DFT results

1. single F-for-O substitution in amorphous-phase InGaZnO4, at an O site originally bonded to Zn at 1.97 Å, In at 2.06 Å, In at 2.20 Å, In at 2.21 Å: HSE06 hybrid DFT (remark: a learned potential made the glass; not checked against measurements; one site in one model) Fermi level, counted upwards from the conduction band minimum, at which the ion takes two electrons and parts into a neutral O vacancy and a distant ion (charge +1) 0.01 eV